- amorphous ZrO2 on amorphous Al2O3, O atom (bonded to 3 Zr at 2.08 to 2.31 Å; 5.2 Å from the defect's centre; 4.5 Å into the amorphous ZrO2 from the interface) at an O vacancy (charge +1; spin moment 1 μB; 1.7 Å into the amorphous ZrO2 from the interface) in a stack: HSE06 ΔSCF (remark: atoms' shifts narrowly missed their lab check; one small model of the interface; the mean of any spin-split line; includes a wider rearrangement of the stack; the carrier is trapped on other atoms nearby) core-level O 1s binding-energy shift (relative to the mean line inside the amorphous ZrO2 without the defect) 0.26 eV
- alpha-quartz GeO₂ (P3₁21), H at an interstitial site, charge +1, atom: O with 1 H at 1.00 Å and 2 Ge at 1.88 to 1.90 Å, 1.0 Å from the defect: PBEsol ΔSCF on r²SCAN geometries (remark: such values missed their lab check) core-level O 1s binding-energy shift (relative to the perfect crystal) 2.93 eV
- glassy InGaZnO₄, O atom (neighbours Ga at 1.82 Å (which has 4 O), Zn at 1.90 Å (4 O), Zn at 2.05 Å (4 O); 2.6 Å from the defect) at interstitial H (charge -1; as H on metal; nearest metals In at 1.8 Å, In at 1.9 Å, Ga at 3.1 Å, Ga at 3.2 Å and Zn at 3.4 Å): HSE06 ΔSCF on r²SCAN geometries (remark: not checked against measurements; a learned potential made the glass; usually not the lowest form at this charge; includes a lasting rearrangement of the glass; without the cell's charged background, about 0.2 eV higher per unit of positive charge) core-level O 1s binding-energy shift (relative to its element's mean in the defect-free film) -0.17 eV
- SiO₂/Si₃N₄, O atom (bonded to 2 Si at 1.59 to 1.63 Å with an angle of 132°; 4.3 Å from the defect's centre; 0.9 Å into the amorphous SiO2 from the interface) at an O vacancy (charge -1; spin moment 1 μB; 2.7 Å into the amorphous SiO2 from the interface) in a stack: PBEsol ΔSCF on HSE06 geometries (remark: atoms' shifts narrowly missed their lab check; one small model of the interface; the mean of any spin-split line) core-level O 1s binding-energy shift (relative to the mean line inside the amorphous SiO2 without the defect) -1.14 eV
- α-cristobalite SiO2(101) with 2.4 OSiMe3 and 2.4 OH per nm², O atom (in O3; bonded to O, and to Si of the surface) of reacted O3 (turned into CH3O3 (with CH3 from the slab, on Si)), coverage 0.61 per nm²: HSE06 ΔSCF on r²SCAN+rVV10 geometries (remark: not checked against measurements; one of several forms of this termination; other products may be lower; less sure, as electrons probably drifted into a level that the hole pulls down) core-level O 1s binding-energy shift (relative to O bonded to O in gaseous O3) -3.94 eV
- m-HfO₂(001)/a-SiO₂ heterostructure, O atom (bonded to 1 Si at 1.64 Å and 2 Hf at 2.00 to 2.35 Å; 3.4 Å from the defect's centre; at the interface) at an O vacancy (charge 0; 0.2 Å into the monoclinic HfO2 from the interface) in a stack: r²SCAN ΔSCF on HSE06 geometries (remark: atoms' shifts narrowly missed their lab check; one small model of the interface) core-level O 1s binding-energy shift (relative to the mean line inside the monoclinic HfO2 without the defect) 0.41 eV
- amorphous InGaZnO_x (In/Ga/Zn molar ratio 1/1/2), O atom (neighbours Ga at 1.84 Å (which has 4 O), Zn at 1.91 Å (4 O), In at 2.12 Å (5 O)), defect-free quenched configuration #3: r²SCAN ΔSCF (remark: not checked against measurements; a learned potential made the glass) core-level O 1s binding-energy shift (relative to its element's mean in the defect-free film) -0.65 eV
- Si(100)-2×1 surface saturated with H–Si–Si–NH₂ dimers, all oriented the same way within a row, O atom (in ClMoO2; bonded to Mo; one of 2 alike) of the adsorbed product of the step N-H* + MoO2Cl2 → N-MoO2Cl* + HCl, adsorption density 0.85 nm⁻²: PBEsol ΔSCF on r²SCAN+rVV10 geometries (remark: not checked against measurements; the product may have lower forms; less sure, as electrons probably drifted into a level that the hole pulls down) core-level O 1s binding-energy shift (relative to O bonded to Mo in gaseous MoO2Cl2) -3.37 eV
- amorphous InGaZnO_x (In/Ga/Zn molar ratio 3/2/1), O atom (neighbours Ga at 1.82 Å (which has 4 O), In at 2.11 Å (6 O), In at 2.21 Å (4 O); 2.77 Å from the defect) at interstitial H (charge -1; as H on metal; nearest metals In at 1.7 Å, Zn at 2.8 Å, In at 3.1 Å, Ga at 3.2 Å and Ga at 3.2 Å): LAK ΔSCF on r²SCAN geometries (remark: not checked against measurements; a learned potential made the glass; usually not the lowest form at this charge; without the cell's charged background, about 0.2 eV higher per unit of positive charge) core-level O 1s binding-energy shift (relative to its element's mean in the defect-free film) -0.53 eV
- amorphous Al₂O₃/amorphous InGaZn₄O₇ heterostructure, O atom (bonded to 2 Al at 1.83 to 2.03 Å and 2 Zn at 1.96 to 2.00 Å; bonded to the added Al; 0.6 Å into the amorphous InGaZn4O7 from the interface) at Al on Zn's site with added H (charge +2; 2.2 Å into the amorphous InGaZn4O7 from the interface) in a stack: r²SCAN ΔSCF on HSE06 geometries (remark: atoms' shifts narrowly missed their lab check; one small model of the interface; includes a wider rearrangement of the stack) core-level O 1s binding-energy shift (relative to the same atom without the defect) 0.99 eV
- monoclinic ZrO2 (P21/c), Cl on O's site, charge -1, on the O site with 3 Zr at 2.05 to 2.16 Å, atom: O with 4 Zr at 2.06 to 2.28 Å, 4.4 Å from the defect: HSE06 ΔSCF on r²SCAN geometries (remark: such values missed their lab check; less sure, as charge may have moved towards the hole) core-level O 1s binding-energy shift (relative to the same site in the perfect crystal) 0.25 eV, core-level O 1s binding-energy shift (relative to the mean over O's sites in the perfect crystal) 0.50 eV
- amorphous Al₂O₃ film on a monolayer of MoS₂, O atom (bonded to 1 H at 0.96 Å and 2 Al at 1.82 to 1.88 Å; 0.5 Å from the defect's centre; 1.9 Å into the amorphous Al2O3 from the interface) at an O dangling bond (backed by two Al) with added H (charge 0; 1.7 Å into the amorphous Al2O3 from the interface) in a stack: PBEsol ΔSCF on HSE06+D3(BJ) geometries (remark: atoms' shifts narrowly missed their lab check; one small model of the interface; includes a wider rearrangement of the stack) core-level O 1s binding-energy shift (relative to the mean line inside the amorphous Al2O3 without the defect) 1.61 eV, initial-state part of the O 1s shift (relative to the mean line inside the amorphous Al2O3 without the defect) 1.09 eV, final-state (screening) part of the O 1s shift (relative to the mean line inside the amorphous Al2O3 without the defect) 0.52 eV
- hydroxylated wurtzite ZnO(0001) surface with 5.6 OH per nm² in bridge sites, O atom (in CH4InO; bonded to H and In, and to Zn of the surface) of the adsorbed product of the step O-InMe2* + H2O → O-InMe(OH)* + CH4 (earlier: InMe3 binds at O-H and loses Me as CH4), adsorption density 0.92 nm⁻²: r²SCAN ΔSCF on r²SCAN+rVV10 geometries (remark: not checked against measurements; the slab has an unscreened polarization field; the product may have lower forms) core-level O 1s binding-energy shift (relative to O bonded to 2 H in gaseous H2O) -5.18 eV, initial-state part of the O 1s shift (relative to O bonded to 2 H in gaseous H2O) -1.66 eV, final-state (screening) part of the O 1s shift (relative to O bonded to 2 H in gaseous H2O) -3.52 eV
- amorphous In-Zn oxide (In:Zn = 5:1), O atom (neighbours In at 2.12 Å (which has 4 O), In at 2.14 Å (5 O), In at 2.29 Å (6 O), In at 2.36 Å (6 O); 2.42 Å from the defect) at an O vacancy holding two H (charge 0; as two H on metals; the missing O was bonded to 3 In; nearest metals In at 2.0 Å, In at 2.1 Å, In at 2.3 Å, In at 2.8 Å and In at 3.3 Å): r²SCAN ΔSCF (remark: not checked against measurements; a learned potential made the glass) core-level O 1s binding-energy shift (relative to its element's mean in the defect-free film) 0.26 eV
- clean NiAl(110), O atom (bonded to C; one of 2 alike) of intact adsorbed CoCp(CO)2, adsorption density 1.08 nm⁻²: r²SCAN ΔSCF on r²SCAN+rVV10 geometries (remark: not checked against measurements) core-level O 1s binding-energy shift (relative to O bonded to C in gaseous CoCp(CO)2, after adding the adsorbate-free surface's work function) -2.93 eV, initial-state part of the O 1s shift (relative to O bonded to C in gaseous CoCp(CO)2, after adding the adsorbate-free surface's work function) -0.03 eV, final-state (screening) part of the O 1s shift (relative to O bonded to C in gaseous CoCp(CO)2, after adding the adsorbate-free surface's work function) -2.90 eV
- amorphous indium gallium oxide with an atomic In:Ga ratio of 2:1, O atom (of those within 4 Å) whose 1s level changes most at an O vacancy (charge 0): r²SCAN ΔSCF (remark: not checked against measurements; a learned potential made the glass; some sites may ionize in a larger cell; some sites include a lasting rearrangement of the glass) core-level O 1s binding-energy shift (relative to its element's mean in the defect-free film, mean over 6 sites) 0.07 eV, core-level O 1s binding-energy shift (relative to its element's mean in the defect-free film, lowest of 6 sites) -0.62 eV, core-level O 1s binding-energy shift (relative to its element's mean in the defect-free film, highest of 6 sites) 0.87 eV, scatter (1σ) of the core-level O 1s binding-energy shift (over 6 sites) 0.56 eV
- amorphous In-Ga-Zn oxide (In:Ga:Zn = 1:3:2), O atom (neighbours Ga at 1.81 Å (which has 4 O), Zn at 1.96 Å (4 O), In at 2.11 Å (5 O)), defect-free, quenched sample 2: r²SCAN ΔSCF (remark: not checked against measurements; a learned potential made the glass) core-level O 1s binding-energy shift (relative to its element's mean in the defect-free film) -0.82 eV
- amorphous Al₂O₃ on the (2̄01) surface of β-Ga₂O₃, O atom (bonded to 3 Al at 1.75 to 1.85 Å; 1.1 Å into the amorphous Al2O3 from the interface) in a stack: r²SCAN ΔSCF on HSE06 geometries (remark: atoms' shifts narrowly missed their lab check; one small model of the interface; the glass has partly ordered; includes this model's interface dipole) core-level O 1s binding-energy shift (relative to the mean line inside the β-Ga2O3) 0.82 eV
- a-Ta₂O₅ with OH coverage of 4.7 nm⁻², O atom (in Cl2HHfO; bonded to H and Hf; accepting an H bond from O) of the adsorbed product of the step O-HfCl3* + H2O → O-HfCl2(OH)* + HCl (earlier: HfCl4 binds at O-H and loses Cl as HCl), adsorption density 0.79 nm⁻²: HSE06 ΔSCF on r²SCAN+rVV10 geometries (remark: not checked against measurements; one small patch, and a learned potential made the glass; the surface is metastable, as it has a lower form; the product may have lower forms) core-level O 1s binding-energy shift (relative to O bonded to 2 H in gaseous H2O) -3.75 eV
- stack of ZrO₂ (monoclinic, (010) orientation) between TiN(001) electrodes with its oxygen content raised by 5.5 atoms/nm², O atom (bonded to 3 Ti at 1.88 to 2.05 Å; bonded to the added Ti; 1.8 Å into the monoclinic ZrO2(010) from the electrode's outer plane) at Ti on Zr's site (3.0 Å into the monoclinic ZrO2(010) from the electrode's outer plane) in a stack: LAK ΔSCF on r²SCAN geometries (remark: atoms' shifts narrowly missed their lab check; one small model of the interface) core-level O 1s binding-energy shift (relative to the same atom without the defect) 0.22 eV
- amorphous In-Ga-Zn oxide (In:Ga:Zn = 1:4:1), O atom (of a hydroxyl; neighbours Ga at 2.01 Å (which has 5 O), Ga at 2.12 Å (6 O), In at 2.26 Å (5 O); H at 0.989 Å; 0.99 Å from the defect) at interstitial H (charge +1; as a hydroxyl; nearest metals Ga at 2.4 Å, Ga at 2.5 Å, Ga at 2.6 Å, Ga at 2.6 Å and In at 2.7 Å): r²SCAN ΔSCF (remark: a learned potential made the glass; without the cell's charged background, about 0.2 eV higher per unit of positive charge) core-level O 1s binding-energy shift (relative to its element's mean in the defect-free film) 1.51 eV
- O-covered Mo(110) (0.50 ML, threefold sites, 2×1), O atom (bonded to C, and to 2 Mo of the surface) of intact adsorbed HCOOH, adsorption density 0.89 nm⁻²: r²SCAN ΔSCF on r²SCAN+rVV10 geometries (remark: not checked against measurements; at best metastable, as a reacted form is lower) core-level O 1s binding-energy shift (relative to O bonded to C in gaseous HCOOH, after adding the adsorbate-free surface's work function) -0.88 eV, initial-state part of the O 1s shift (relative to O bonded to C in gaseous HCOOH, after adding the adsorbate-free surface's work function) 2.69 eV, final-state (screening) part of the O 1s shift (relative to O bonded to C in gaseous HCOOH, after adding the adsorbate-free surface's work function) -3.57 eV
- HfO₂/SiO₂/(110) Si heterostructure, O atom (bonded to 4 Hf at 2.08 to 2.41 Å; 3.5 Å into the amorphous HfO2 from the SiO2/HfO2 interface nearest the channel's lower face) in a stack: PBEsol ΔSCF on HSE06 geometries (remark: atoms' shifts narrowly missed their lab check; one small model of the interface; includes this model's interface dipole) core-level O 1s binding-energy shift (relative to the mean line inside the amorphous SiO2 on the channel's upper face) -1.38 eV, initial-state part of the O 1s shift (relative to the mean line inside the amorphous SiO2 on the channel's upper face) -0.23 eV, final-state (screening) part of the O 1s shift (relative to the mean line inside the amorphous SiO2 on the channel's upper face) -1.15 eV
- bare Ir(111), O atom (in OS; bonded to S, and to Ir of the surface) of reacted SOCl2 (split into OS (on Ir) and 2 × Cl (on Ir)), coverage 0.98 per nm²: RPBE ΔSCF on r²SCAN+rVV10 geometries (remark: not checked against measurements; other products may be lower) core-level O 1s binding-energy shift (relative to O bonded to S in gaseous SOCl2, after adding the adsorbate-free surface's work function) -3.52 eV
- amorphous InGaZnO_x (In/Ga/Zn molar ratio 2/2/1), O atom (neighbours Ga at 1.86 Å (which has 4 O), Zn at 1.95 Å (4 O), Zn at 1.97 Å (4 O)), defect-free quenched configuration #5: LAK ΔSCF on r²SCAN geometries (remark: not checked against measurements; a learned potential made the glass) core-level O 1s binding-energy shift (relative to its element's mean in the defect-free film) -0.11 eV
- amorphous HfO2 on amorphous In2O3, O atom (bonded to 1 H at 0.98 Å and 3 In at 2.11 to 2.34 Å; bonded to the added H; 2.3 Å into the amorphous In2O3 from the interface) at an O vacancy with added NH (charge +4; 1.3 Å into the amorphous In2O3 from the interface) in a stack: r²SCAN ΔSCF on HSE06 geometries (remark: atoms' shifts narrowly missed their lab check; one small model of the interface; includes a wider rearrangement of the stack; atoms move off their sites; the passivant doesn't stay bonded at the defect) core-level O 1s binding-energy shift (relative to the same atom without the defect) 2.19 eV
- amorphous In-Zn oxide (In:Zn = 2:1), O atom (neighbours Zn at 1.92 Å (which has 4 O), In at 2.07 Å (5 O), In at 2.10 Å (6 O), In at 2.42 Å (6 O); 1.86 Å from the defect) at an O vacancy (charge +2; the missing O was bonded to 3 In and 1 Zn; nearest metals Zn at 1.9 Å, In at 2.3 Å, In at 2.6 Å, In at 2.7 Å and In at 3.2 Å): r²SCAN ΔSCF (remark: not checked against measurements; a learned potential made the glass; without the cell's charged background, about 0.2 eV higher per unit of positive charge) core-level O 1s binding-energy shift (relative to its element's mean in the defect-free film) 0.77 eV
- amorphous InGaZnO_x (In/Ga/Zn molar ratio 1/2/1), O atom (neighbours Ga at 1.87 Å (which has 4 O), Ga at 2.07 Å (5 O), Zn at 2.20 Å (5 O), In at 2.21 Å (5 O); 3.01 Å from the defect) at interstitial H (charge -1; as H on metal; nearest metals Zn at 1.6 Å, In at 2.2 Å, Ga at 2.2 Å, Ga at 3.3 Å and Zn at 3.6 Å): LAK ΔSCF on r²SCAN geometries (remark: not checked against measurements; a learned potential made the glass; usually not the lowest form at this charge; includes a lasting rearrangement of the glass; without the cell's charged background, about 0.2 eV higher per unit of positive charge) core-level O 1s binding-energy shift (relative to its element's mean in the defect-free film) 0.02 eV
- α-Al₂O₃, defect pair of C replacing Al and an Al vacancy, charge -2, atom: O with 3 Al at 1.76 to 1.85 Å, 2.0 Å from the defect: r²SCAN ΔSCF (remark: such values missed their lab check) core-level O 1s binding-energy shift (relative to the perfect crystal) -1.92 eV, initial-state part of the O 1s shift (relative to the perfect crystal) -2.09 eV, final-state (screening) part of the O 1s shift (relative to the perfect crystal) 0.17 eV
- β-Ga₂O₃, N replacing O, charge -1, on the O site with 4 Ga at 1.87 to 2.07 Å, atom: O with 4 Ga at 1.84 to 2.15 Å, 2.7 Å from the defect: r²SCAN ΔSCF (remark: such values missed their lab check) core-level O 1s binding-energy shift (relative to the same site in the perfect crystal) -0.69 eV, core-level O 1s binding-energy shift (relative to the mean over O's sites in the perfect crystal) -0.58 eV, initial-state part of the O 1s shift (relative to the same site in the perfect crystal) -0.68 eV, final-state (screening) part of the O 1s shift (relative to the same site in the perfect crystal) -0.01 eV
- bare Cu(111), O atom (bonded to N) of intact adsorbed NO, coverage 1.14 per nm²: r²SCAN ΔSCF on r²SCAN+rVV10 geometries (remark: not checked against measurements) core-level O 1s binding-energy shift (relative to O bonded to 2 H in gaseous H2O, after adding the adsorbate-free surface's work function) -4.54 eV, initial-state part of the O 1s shift (relative to O bonded to 2 H in gaseous H2O, after adding the adsorbate-free surface's work function) 2.21 eV, final-state (screening) part of the O 1s shift (relative to O bonded to 2 H in gaseous H2O, after adding the adsorbate-free surface's work function) -6.75 eV
- 4H-SiC (P6₃mc), defect pair of O replacing C and H at an interstitial site, 4H polytype, charge +1, on the C site with 4 Si at 1.88 to 1.90 Å, atom: O with 3 Si at 1.76 to 1.97 Å, part of the defect: r²SCAN ΔSCF (remark: such values missed their lab check) core-level O 1s binding-energy shift (relative to O on C's site at charge +2) -1.32 eV, initial-state part of the O 1s shift (relative to O on C's site at charge +2) -1.86 eV, final-state (screening) part of the O 1s shift (relative to O on C's site at charge +2) 0.54 eV